Simulation summary

Compound & System & Method & Remark & Change in work function on coating (the step in the vacuum level, with no band bending) [eV] \\
\hline
bare rutile TiO2(110) & ordered monolayer of the carboxylic acid C19H38O2 (R-COOH → RCOO* + H*, R = octadecyl, H* on a surface anion), 5.23 molecules per nm², 2 per cell & r2SCAN+rVV10 on rev-vdW-DF2 geometries & this kind of calculation missed its lab check; sensitive to the slab's thickness; such changes were mostly too negative; not every molecule is bonded to the surface; protons moved, so the layer isn't quite the equation's product & -2.14 \\
bare tetragonal SrTiO3(001), TiO2-ended & ordered monolayer of the phosphonic acid C12H27O3P (R-PO(OH)2 → RPO3H* + H*, R = dodecyl, H* on a surface anion), molecules packed at 3.3 per nm², 1 to a cell & optB88-vdW on rev-vdW-DF2 geometries & this kind of calculation missed its lab check; such changes were mostly too negative & -0.89 \\
clean alpha-Al₂O₃ (11̄02) & ordered monolayer of the alcohol C18H38O (R-OH → RO* + H*, R = octadecyl, H* on a surface anion), molecules packed at 4.11 per nm², 1 to a cell & optB88-vdW on rev-vdW-DF2 geometries & this kind of calculation missed its lab check; such changes were mostly too negative & -0.51 \\
bare wurtzite ZnO(10-10) & ordered monolayer of the carboxylic acid C13H26O2 (R-COOH → RCOO* + H*, R = dodecyl, H* on a surface anion), 2.98 molecules per nm², 1 per cell & BEEF-vdW on rev-vdW-DF2 geometries & this kind of calculation missed its lab check; such changes were mostly too negative & -0.70 \\